Calculated properties

Crystal & System & Method & Remark & Result \\
\hline
a free-standing (101) film of 6 cation layers cut from tetragonal (P42/nmc) HfO2 & indexed on a 3.6 × 3.6 × 5.2 Å cell, with 2 H2O taken up on each face, doped with 2 La for Hf and 1 O vacancy per 45 Å² cell, dopants in the outermost cation layer at the face with the lower vacuum level before doping & r2SCAN+rVV10 & not checked against measurements; includes the doped film's leaving its phase; includes a lasting rearrangement of the host; sensitive to the arrangement of H & doping-induced shift in the vacuum-level offset (high-E$_{vac}$ side minus low-E$_{vac}$ side, as assigned before doping) 2.39 eV \\
Pca2_1 Hf$_{0.5}$Zr$_{0.5}$O$_{2}$ (111) slab in vacuum (6 cation layers) & polar axis c, Hf and Zr in alternate planes, with 1 × (OH⁻ added on the positive face and H⁺ added on the negative face), doped with 2 N for O and 1 O vacancy per 45 Å² cell, dopants in the middle layers & PBEsol on r2SCAN+rVV10 geometries & not checked against measurements; sensitive to the arrangement of H; its sign can depend on which middle layer the dopants took & doping-induced change in the vacuum level difference (positive polar surface minus negative polar surface) 0.10 eV \\
Pca2_1 ZrO$_{2}$ (001) slab in vacuum (6 cation layers) & polar axis along c, 1×2 supercell (53 Å²) with 2 OH⁻ adsorbed on the positive surface and 2 H⁺ on the negative surface, 2 Y substituting for Zr and 1 oxygen vacancy, dopants in the outermost cation layer of the negative polar surface & r2SCAN on r2SCAN+rVV10 geometries & not checked against measurements; includes a lasting rearrangement of the host; sensitive to the arrangement of H & doping-induced change in the vacuum level difference (positive polar surface minus negative polar surface) -0.80 eV \\
(0001)-cut slab of B4 (wurtzite, P63mc) ZnO with 7 cationic layers and vacuum on both sides & 2×2 cell, with 2 × (OH⁻ added on the positive face and H⁺ added on the negative face), doped with 1 In for Zn and 1 N for O per 36 Å² cell, dopants in the outermost cation layer at the polarization's negative face & LDA on r2SCAN+rVV10 geometries & not checked against measurements; sensitive to the arrangement of H & doping-induced change in the vacuum level difference (positive polar surface minus negative polar surface) -0.35 eV \\
Pca2_1 Hf$_{0.5}$Zr$_{0.5}$O$_{2}$ (100) slab in vacuum (6 cation layers) & polar axis c, alternating Hf and Zr cation planes, 1×2 surface supercell, unpassivated, 1 Be_Hf + 1 V_O per 51 Å² cell, dopants in the middle layers & r2SCAN on r2SCAN+rVV10 geometries & not checked against measurements; the doped film is only metastable; includes a rearrangement of a face; its sign can depend on which middle layer the dopants took & doping-induced shift in the vacuum-level offset (high-E$_{vac}$ side minus low-E$_{vac}$ side, as assigned before doping) 0.61 eV \\
a free-standing (0001) film of 7 cation layers cut from wurtzite (P63mc) ZnO & 2×2 cell, with 2 × (OH⁻ added on the positive face and H⁺ added on the negative face), doped with 1 Mg for Zn per 36 Å² cell, dopants in the outermost cation layer at the polarization's negative face & r2SCAN+rVV10 & not checked against measurements; sensitive to the arrangement of H & doping-induced change in the vacuum level difference (positive polar surface minus negative polar surface) 0.09 eV \\
Pca2_1 ZrO$_{2}$ (001) slab in vacuum (6 cation layers) & polar axis along c, 1×2 supercell (53 Å²) with 2 OH⁻ adsorbed on the positive surface and 2 H⁺ on the negative surface, 2 Ga substituting for Zr and 1 oxygen vacancy, dopants in the outermost cation layer of the negative polar surface & r2SCAN on r2SCAN+rVV10 geometries & not checked against measurements; sensitive to the arrangement of H & doping-induced change in the vacuum level difference (positive polar surface minus negative polar surface) 0.17 eV \\
Pca2_1 ZrO$_{2}$ (001) slab in vacuum (6 cation layers) & c polar, 53 Å² 1×2 cell, 2 × (OH⁻ on the P+ surface, H⁺ on the P− surface), 1 Mg replacing Zr in the outermost cation layer at P+, 1 oxygen vacancy per cell & PBEsol on r2SCAN+rVV10 geometries & not checked against measurements; the doped film is only metastable; includes a lasting rearrangement of the host; sensitive to the arrangement of H & doping-induced change in the vacuum level difference (positive polar surface minus negative polar surface) -0.28 eV \\